First-principles data

Q: What does GGA-PBEsol give for tetragonal Y2AsN (P4/mmm) (remark: doubtful: the cell and its end members may not have kept one structure)?
A: The alloy formation enthalpy from the Fm-3m parent compounds YN and YAs is 455.7 meV/atom.

Q: What does GGA-PBEsol give for cubic Y4AsN3 (Pm-3m) (remark: doubtful: the cell and its end members may not have kept one structure)?
A: The alloy formation enthalpy from the Fm-3m parent compounds YN and YAs is 402.7 meV/atom.